First-principles data

pristine W(110), band of the umbrella of CH3 bonded to Si and W (mixed with the antisymmetric deformation of CH3 bonded to Si and W; 2 modes per cell) at the reacting site after the step SiMe3(NMe2) → SiMe3* + NMe2*, cell area 1.1 nm² / r²SCAN+rVV10 (remark: such values missed their lab check in r2SCAN+rVV10; the product may have lower forms) / harmonic band position averaged over modes with intensities as weights 1338 cm-1 / harmonic freq. (deuterated, H → D) 1006 cm-1
(101)-oriented alpha-cristobalite SiO2 with 4.9 Q3 Si-OH surface sites per nm², band of the antisymmetric Ru-C stretch of CH bonded to two C and Ru (one mode per cell) at the reacting site before the step O-Ru(EtCp)* + N2H4 → O-Ru(NHNH2)* + EtCpH (earlier: Ru(EtCp)(dmpd) binds at O-H and loses dmpd as Hdmpd; dmpd = 2,4-dimethylpentadienyl), cell area 1.6 nm² / rev-vdW-DF2 (remark: such values missed their lab check in r2SCAN+rVV10; less sure, as it couples to atoms that were held) / band position (harmonic approximation) 486 cm-1
aluminum arsenide (AlAs), Be–vacancy complex (BeAl–VAs), charge -1, Cs symmetry, local vibrational mode: the 3rd highest of 3, in a phonon gap / PBEsol at r²SCAN's lattice (remark: its lab check passed, but had no case like this) / harmonic frequency calculated in the 64-atom host supercell with one k-point 277 cm-1
clean α-Al2O3(0001) surface, band of the antisymmetric Al-O stretch of O bonded to three Al and Mo (2 modes per cell) at the reacting site after the step MoCl5 → MoCl4* + Cl*, cell area 1.4 nm² / DFT (PBEsol) (remark: such values missed their lab check in r2SCAN+rVV10; the product may have lower forms; less sure, as it couples to atoms that were held) / harmonic band position averaged over modes with intensities as weights 703 cm-1
a-HfO2 (6.7 OH/nm²), band of the O-H stretch of hydrogen-bonded OH bonded to two Hf (the higher in wavenumber of 2 such; one mode per cell) at the reacting site after the step O-HfCl3* + H2O → O-HfCl2(OH)* + HCl (earlier: HfCl4 binds at O-H and loses Cl as HCl), cell area 1.2 nm² / rev-vdW-DF2 (remark: such values missed their lab check in r2SCAN+rVV10; one small patch, and a learned potential made the glass; the product may have lower forms) / band position (harmonic approximation) 3381 cm-1
aluminum nitride (AlN), B–O complex (BAl–ON), charge 0, Cs symmetry, local vibrational mode: the only one, mostly of atoms other than the defect's B and O, in a phonon gap / PBEsol at r²SCAN's lattice (remark: its lab check passed, but had no case like this) / harmonic wavenumber ν̃ 583 cm-1
zinc telluride (ZnTe), Zn-site Al (AlZn), charge +1, Td symmetry, local vibrational mode: the only one, 3-fold degenerate / RPBE at r²SCAN's lattice / harmonic frequency calculated in the 64-atom host supercell with one k-point 307 cm-1
pristine Mo(110), band of the N-C stretch of CH3 bonded to N (one mode per cell) at the reacting site after the step NMe2* → NMe* + CH3* (earlier: NMe2 is adsorbed alone), cell area 1.1 nm² / rev-vdW-DF2 (remark: such values missed their lab check in r2SCAN+rVV10; the product may have lower forms) / band position (harmonic approximation) 1050 cm-1